First-principles data

According to BLYP, the (110) ordered Mg0.5Zn0.5S surface (I-42d) (3.9 Å film) has an ionization energy of 6.06 eV.

At the HISS level, a freestanding sheet of ordered MoS1.2Se0.8 (Cm) (2 layers) shows an ionization energy of 5.97 eV.

According to PBEsol, the (010) surface of InGaP2 (Pmc21) (13.9 Å film) has an ionization energy of 5.04 eV.

According to SOGGA, a freestanding sheet of cobalt(II) fluorosulfate (P-3) (1 layer) has an ionization energy of 5.83 eV.